Simulation summary

Q: What does HSE06+D3 give for S (P3221) (+0.5% uniaxial strain along [0001])?
A: The theoretical smallest direct gap is 3.594 eV, the energy relative to the unstrained cell is 0.260 meV/atom and the uniaxial stress, positive in tension is 0.666 GPa.